DFT-r2SCAN predicts that Ti2O [P321] has a density of 5.10 g/cm³, a cohesive energy of 6.02 eV/atom and a states at Fermi level of 0.44 per eV per atom. Experimentally, Ti2O (hexagonal, P-3m1) has a density of 5 g/cm³ (X-ray density). DFT-r2SCAN predicts that cubic F6FeZr [Fm-3m, No. 225] has a density of 3.22 g/cm³, an energy above competing phases of 27 meV/atom and a cohesive energy of 5.34 eV/atom. r2SCAN+rVV10 predicts that triclinic HAsO3 (metaarsenic acid) [P1, No. 1] has a density of 4.45 g/cm³ and a cohesive energy of 3.98 eV/atom. DFT-PBE gives Y5Fe10Ir3 [C2/m] a density of 9.00 g/cm³, an energy above competing phases of 40 meV/atom, a cohesive energy of 5.42 eV/atom and a states at Fermi level of 0.87 per eV per atom. DFT-r2SCAN predicts that BiSbO3 [R-3] has a density of 7.82 g/cm³, an energy above competing phases of 134 meV/atom and a cohesive energy of 3.91 eV/atom. r2SCAN+rVV10 predicts that tetragonal Fe5GeTe2 [I4/mmm, No. 139] has a density of 7.36 g/cm³, an energy above competing phases of 59 meV/atom, a cohesive energy of 4.25 eV/atom and a states at Fermi level of 0.65 per eV per atom. r2SCAN+rVV10 gives orthorhombic AgBBa2Se4 [C222, No. 21] a density of 5.84 g/cm³, an energy above competing phases of 174 meV/atom and a cohesive energy of 4.25 eV/atom. DFT-PBE gives orthorhombic CaCu2O3 [Pmmn, No. 59] a density of 4.65 g/cm³, an energy above competing phases of 32 meV/atom and a cohesive energy of 4.41 eV/atom. DFT-r2SCAN gives GdMgCu2 [Fm-3m] a density of 6.95 g/cm³, an energy above competing phases of 46 meV/atom, a cohesive energy of 3.52 eV/atom and a states at Fermi level of 0.60 per eV per atom. DFT-r2SCAN gives orthorhombic Eu2Ge4KMg4 [Immm, No. 71] a density of 4.59 g/cm³, an energy above competing phases of 39 meV/atom, a cohesive energy of 2.98 eV/atom and a states at Fermi level of 0.41 per eV per atom. DFT-r2SCAN gives tetragonal LaNRh [P4_2/mmc, No. 131] a density of 7.87 g/cm³, an energy above competing phases of 1 meV/atom, a cohesive energy of 5.73 eV/atom and a states at Fermi level of 0.31 per eV per atom. DFT-PBE gives SrNi2Si2 [I4/mmm] a density of 5.15 g/cm³, an energy above competing phases of 5 meV/atom, a cohesive energy of 4.61 eV/atom and a states at Fermi level of 0.62 per eV per atom. DFT-PBE gives hexagonal BSe3Zr6 [P6_322, No. 182] a density of 6.48 g/cm³, an energy above competing phases of 105 meV/atom, a cohesive energy of 6.03 eV/atom and a states at Fermi level of 0.82 per eV per atom. r2SCAN+U predicts that BaCrSi4O10 [P4/ncc] has a density of 3.33 g/cm³ and an energy above competing phases of 1 meV/atom. DFT-PBE predicts that orthorhombic NaAlF4 (sodium tetrafluoroaluminate) [Cmcm, No. 63] has a density of 2.80 g/cm³, an energy above competing phases of -5 meV/atom and a cohesive energy of 4.83 eV/atom. r2SCAN+rVV10 predicts that hexagonal HSeY [P-6m2, No. 187] has a density of 5.66 g/cm³ and an energy above competing phases of -144 meV/atom.